crystal & space group & case & functional & remark & result \\
\hline
(0001) trigonal InSiSe$_3$ surface & P-31m, trigonal & - & r2SCAN+rVV10 & - & EA (semi-local DFT) 4.92 eV; ionisation potential from a semi-local functional 6.05 eV \\
AgAu5 & Cm & - & DFT (r2SCAN) & - & ΔH$_f$ -0.02 eV per atom \\
Ba5In4Te4S7 & Imm2 & (010) surface & r2SCAN+rVV10 & - & EA (semi-local DFT) 3.81 eV; ionisation potential from a semi-local functional 5.47 eV \\
(21-30) hexagonal Hf$_5$Al$_3$N surface & P6$_3$/mcm, hexagonal & - & DFT (r2SCAN) & - & surface energy γ 2.16 J m⁻² \\
Ba6Mg23 & Fm-3m & (100) surface & RPBE & - & adsorption energy of intact N$_2$ (RPBE) -1.12 eV \\
orthorhombic hafnium carbodiimide & Pbcn, orthorhombic & - & r2SCAN+rVV10 & - & ΔH$_f$ -0.65 eV per atom \\
CsBa2Co2F11 & I4/mmm & - & r2SCAN+U & - & ΔH$_f$ -3.10 eV per atom \\
Sc2IrAg & Fm-3m & (211) surface & r2SCAN+rVV10 & - & surface energy γ 1.81 J m⁻² \\
LiN2 & P63/mmc & - & r2SCAN+rVV10 & - & ΔH$_f$ -0.33 eV per atom \\
tetragonal In$_2$TeSe$_2$ & I4$_1$md, tetragonal & - & r2SCAN+rVV10 & - & V/N 33.9 Å³ per atom \\
orthorhombic Y$_3$CBi & Cmmm, orthorhombic & - & DFT (r2SCAN) & - & V/N 24.3 Å³ per atom \\
cubic VFe & Pm-3m, cubic & - & DFT (r2SCAN) & - & formation energy E$_f$ of the most favorable swap defect between two different elements -0.33 eV \\
Cu16OsMo7O32 & P1 & - & HSEsol & the magnetic order is undecided & magnetic moment per atom 0.04 μB per atom \\
NbSbO5 & C2/c & - & DFT (r2SCAN) & - & magnetic moment per atom 0.00 μB per atom \\
monoclinic Ag$_8$Hg$_3$Ge$_4$OsTe$_8$S$_8$ & C2, monoclinic & - & hybrid DFT (HSE06) & - & calculated E$_{gap}$ 0.00 eV \\
trigonal Ca$_3$Ag$_2$Zn$_2$P$_4$ & P-3m1, trigonal & - & r2SCAN+rVV10 & - & elongation of the equilibrium crystal habit 1; flatness of the equilibrium crystal habit 1.08; Wulff area fraction of the main facet family 28 %; Wulff-averaged surface energy 0.861 J m⁻²; E$_{form}$ (5 nm NP) -0.679 eV per atom; sphericity of the Wulff shape 0.93 \\
Hf3GaC2 & P63/mmc & - & r2SCAN, with the LDA for the positron & may be too short & lifetime of delocalized positrons in the perfect lattice 138 ps \\
orthorhombic NdCrB$_4$ & Pbam, orthorhombic & - & r2SCAN+rVV10 & - & rigidity modulus 192 GPa; Young modulus 434 GPa \\
orthorhombic Y$_3$Ni$_5$Al$_{19}$ & Cmcm, orthorhombic & - & DFT (r2SCAN) & - & transport spin polarisation P$_t$ (negative for minority spin) 0.00 %; smallest principal value of the plasma frequency tensor 1.81 eV; free-carrier plasma frequency along the direction where it is highest 3.76 eV; ρλ product 30.3 10⁻¹⁶ Ω m²; ρλ figure of merit along the optimum axis 17.6 10⁻¹⁶ Ω m²; resistivity × electron MFP, worst axis 56.2 10⁻¹⁶ Ω m² \\
(10-11) trigonal YGaTeO$_6$ surface & P-31c, trigonal & - & DFT (r2SCAN) & may be polar & surface energy γ 1.44 J m⁻² \\
popovite (Cu$_5$O$_2$(AsO$_4$)$_2$) & - & (10-1) slab & r2SCAN+U & - & surface energy γ 0.65 J m⁻² \\
(110) tetragonal CdZnSi$_2$As$_4$ surface & I-4, tetragonal & - & DFT (r2SCAN) & - & EA (semi-local DFT) 3.92 eV; ionisation potential from a semi-local functional 5.22 eV \\
La5Pb2As & Pbam & (120) surface & r2SCAN+rVV10 & - & surface energy γ 1.00 J m⁻² \\
TaTe5 & Cmcm & (010) surface, slab: large & DFT (r2SCAN) & - & meta-GGA (r2SCAN) adsorption energy for *Cl 0.10 eV \\